BaMnP(100) surface [P4/nmm], 7.5 Å slab
functional: HSE03
magnetic moment: 0.93 μB per atom

Th3P4-type Th3As4
functional: r²SCAN
lattice constant a: 8.905 Å
measured: a = 8.85 Å (Th3P4 type)

uranium monoarsenide (UAs) [Pm-3m], (110) surface plane, 14.6 Å slab
functional: LDA
remark: doubtful: it includes the strain energy of another functional's geometry
surface energy: 1.26 J/m²

NiWP2(10-10) surface [P6_3/mmc], 8.6 Å slab
functional: HSEsol
work function: 5.16 eV